First-principles data

Q: What does r2SCAN+rVV10 with HSE06 band edges give for Pm-3m VIr3(110) on Pnma YCrO3(100) (remark: this method failed a lab check: a barrier's change between two metals on one substrate)?
A: The φBn is 2.25 eV and the φBp is 2.19 eV.

Q: What does r2SCAN+rVV10 with HSE06 band edges give for the tetragonal W5Si3(100)/4H SiC(10-10) interface (remark: this method failed a lab check: a barrier's change between two metals on one substrate)?
A: The φBn is 1.54 eV and the φBp is 1.61 eV.

Q: What does r2SCAN+rVV10 with HSE06 band edges give for Fm-3m Au(111) on C2/c Ba2ZnO3(010) (remark: this method failed a lab check: a barrier's change between two metals on one substrate)?
A: The φBn is 3.63 eV and the φBp is 0.84 eV.

Task: estimate the r2SCAN+rVV10 with HSE06 band edges result for InTaO4(−111) (wolframite type) covered by Pd(001).
Answer: φBn 2.43 eV

Task: estimate the r2SCAN with hybrid band edges result for the a-Ta0.7Si0.3O2.35/1L-MoS2 interface (remark: a learned potential made the glass; this method failed its lab check).
Answer: conduction band discontinuity (Ta0.7Si0.3O2.35 minus MoS2) 1.301 eV and valence band discontinuity (barrier for holes from MoS2 into Ta0.7Si0.3O2.35) 2.797 eV

Task: estimate the r2SCAN+rVV10 with HSE06 band edges result for the rhombohedral Pt2Te3(0001)/cubic MgO(100) interface (remark: this method failed a lab check: a barrier's change between two metals on one substrate).
Answer: φBn 4.61 eV and φBp 2.08 eV

Q: What does r2SCAN+rVV10 with HSE06 band edges give for the trigonal Sb2Te(0001)/rhombohedral MoS2(0001) interface (remark: this method failed a lab check: a barrier's change between two metals on one substrate)?
A: The φBn is 0.30 eV and the φBp is 1.11 eV.

Q: What does r2SCAN with HSE06 band edges give for an AuGa2 contact on 3C-SiC(110) (remark: this method failed its lab check)?
A: The φBn is 0.61 eV and the φBp is 1.61 eV.

Task: estimate the r2SCAN with hybrid band edges result for amorphous Ta0.9Sn0.1O2.45 on 4H-SiC (remark: a learned potential made the glass; this method failed a lab check: barrier for electrons).
Answer: conduction band discontinuity (Ta0.9Sn0.1O2.45 minus 4H-SiC) 0.52 eV

Task: estimate the r2SCAN+rVV10 with HSE06 band edges result for the tetragonal MoSi2(110)/cubic KMgH3(110) interface (remark: this method failed a lab check: a barrier's change between two metals on one substrate).
Answer: φBn 1.38 eV and φBp 2.24 eV

Task: estimate the r2SCAN+rVV10 with HSE06 band edges result for MgSiN2(010) (β-NaFeO2 type) covered by Sb(0001).
Answer: φBn 3.56 eV

Task: estimate the r2SCAN with HSE06 band edges result for a ZrOs2 contact on Si(111) (remark: this method failed its lab check).
Answer: φBn 0.46 eV and φBp 0.66 eV

Q: What does r2SCAN with HSE06 band edges give for a La3Sn7 contact on SiGe(110) (remark: this method failed its lab check)?
A: The φBn is 0.85 eV and the φBp is 0.18 eV.

Q: What does r2SCAN+rVV10 with HSE06 band edges give for SnO2(110) (rutile type) covered by Pb(111)?
A: The φBn is -0.49 eV.

Task: estimate the r2SCAN with HSE06 band edges result for a Hf2Cu contact on InAlP2(001) (remark: this method failed its lab check).
Answer: φBn 1.06 eV and φBp 1.17 eV

Q: What does r2SCAN with HSE06 band edges give for TiGa3 on Ge(110) (remark: this method failed its lab check)?
A: The φBn is 0.57 eV and the φBp is 0.09 eV.

Q: What does r2SCAN+rVV10 with HSE06 band edges give for R-3m PdCoO2(0001) on P-3m1 BaMg2Bi2(0001) (remark: this method failed a lab check: a barrier's change between two metals on one substrate)?
A: The φBn is 0.24 eV.

Q: What does r2SCAN with HSE06 band edges give for a CoSn2 contact on ZnO(0001) (remark: this method failed its lab check)?
A: The φBn is -0.14 eV and the φBp is 2.64 eV.

Task: estimate the r2SCAN with HSE06 band edges result for a RhGe contact on 6H-SiC(0001) (remark: this method failed its lab check).
Answer: φBn 1.35 eV and φBp 1.56 eV

Task: estimate the r2SCAN result for Sb in place of Si at the interface of NiSi(101) on Si(111) (1.95×10¹⁴ per cm²) (remark: an idealized interface; this method failed its lab check).
Answer: Schottky barrier height for electrons 0.41 eV and barrier height for hole injection from the contact 0.37 eV

Q: What does r2SCAN+rVV10 with HSE06 band edges give for Pm-3m ScRh3(110) on I-42d ZnGeAs2(110) (remark: this method failed a lab check: a barrier's change between two metals on one substrate)?
A: The φBn is 0.73 eV and the φBp is 0.29 eV.

Task: estimate the r2SCAN with hybrid band edges result for the a-Hf0.6Y0.4O1.8/4H-SiC interface (remark: a learned potential made the glass; this method failed a lab check: barrier for electrons).
Answer: conduction band discontinuity (Hf0.6Y0.4O1.8 minus 4H-SiC) 0.622 eV

Q: What does r2SCAN with HSE06 band edges give for a ScGa contact on BP(001) (remark: this method failed its lab check)?
A: The φBn is 0.77 eV and the φBp is 1.18 eV.

Task: estimate the r2SCAN with HSE06 band edges result for Ti2Ga3 on InGaAs2(110) (remark: this method failed its lab check).
Answer: φBn -0.19 eV and φBp 0.71 eV

Q: What does r2SCAN with HSE06 band edges give for a HfRu contact on c-BN(110) (remark: this method failed its lab check)?
A: The φBn is 2.90 eV and the φBp is 2.88 eV.

Task: estimate the r2SCAN+rVV10 with HSE06 band edges result for Cmcm TiSi2(001) on I-42d CdSiAs2(110) (remark: this method failed a lab check: a barrier's change between two metals on one substrate).
Answer: φBn 0.53 eV and φBp 0.92 eV

Task: estimate the r2SCAN+rVV10 with HSE06 band edges result for Ta3N5(110) (pseudobrookite type) covered by Ag(001).
Answer: φBn 0.32 eV

Q: What does r2SCAN+rVV10 with HSE06 band edges give for Fm-3m Th(111) on C2/m Y2Si2O7(010) (remark: this method failed a lab check: a barrier's change between two metals on one substrate)?
A: The φBn is 1.75 eV and the φBp is 4.87 eV.

Task: estimate the r2SCAN+rVV10 with HSE06 band edges result for the rhombohedral Bi(0001)/cubic ThO2(111) interface (remark: this method failed a lab check: a barrier's change between two metals on one substrate).
Answer: φBn 3.04 eV and φBp 2.99 eV

Measurements on W on Ta2O5 find a Schottky barrier for electrons of 1 eV (PECVD film, 14 nm, Schottky emission I-V).
Q: What does r2SCAN+rVV10 with HSE06 band edges give for Ta2O5(111) (B-type pentoxide type) covered by W(110)?
A: The φBn is 1.09 eV.

Task: estimate the r2SCAN+rVV10 with HSE06 band edges result for the tetragonal Nb5Te4(100)/monoclinic AlGa3N4(010) [wurtzite (11-20)] interface (remark: this method failed a lab check: a barrier's change between two metals on one substrate).
Answer: φBn 1.64 eV and φBp 2.09 eV

Q: What does r2SCAN with HSE06 band edges give for a TaB2 contact on InAs(100) (remark: this method failed a lab check: a barrier's change between two contacts on one III–V crystal; this method failed a lab check: a barrier's change between two nitrides or other such compounds on Si or Ge)?
A: The φBn is -0.41 eV and the φBp is 0.66 eV.